First-principles data

Q: What does LAK on r2SCAN geometries give for an O atom (bonded to 2 In and 2 Zn; 2.88 Å from the defect) at an O vacancy holding one H (charge -1; as H on metal; the missing O was bonded to 1 In and 3 Zn; nearest metals Zn at 1.7 Å, In at 2.0 Å, Zn at 2.3 Å, Zn at 3.1 Å and Zn at 3.2 Å) in amorphous InGaZnO4 of low density (4.75 g/cm³) (remark: such values missed their lab check; a learned potential made the glass; it may ionize in a larger cell; metals trap two of the electrons, and in HSE06 such forms are almost never as stable as charge +1)?
A: The quadrupole coupling C_Q of ¹⁷O is 2.88 MHz.